{"compound": "titanium molybdenum antimonide Ti4MoSb", "space_group": "P4/mmm", "method": "DFT-r2SCAN", "ΔHf [eV atom⁻¹]": -0.21}
{"compound": "Au2BiP2", "space_group": "Cmcm", "method": "DFT-r2SCAN", "ΔHf [eV atom⁻¹]": -0.13}
{"compound": "Pt3P2S8", "space_group": "P-3m1", "method": "r2SCAN+D4", "ΔHf [eV atom⁻¹]": -0.37}
{"compound": "CaZnGeH", "space_group": "P4/nmm", "method": "DFT-r2SCAN", "ΔHf [eV atom⁻¹]": -0.45}